Computed values

Calculations on InBN$_2$ (space group P-4m2) with DFT (LDA) yield an elastic constant C13 of 162.2 GPa, an elastic constant C33 of 448.7 GPa, an elastic constant C44 of 127.8 GPa, a Poisson's ratio (Hill average) of 0.275, a longitudinal speed of sound in a polycrystal of 7.738 km/s and a transverse speed of sound in a polycrystal of 4.308 km/s.
With SCAN+rVV10, we obtain for Cs$_2$Te (space group Pnma) a formation energy of -1.20 eV/atom. Experiment gives it a formation enthalpy of -361.42 kJ/mol (solution calorimetry).